DFT results

Sc2In4AlGaN8 (Amm2); PET-OMat-S (machine-learned potential) (remark: doubtful: the cell and its end members may not have kept one structure); formation energy referenced to the Cmmm phases of ScIn<sub>2</sub>GaN<sub>4</sub> and ScIn<sub>2</sub>AlN<sub>4</sub> -3.304 meV per atom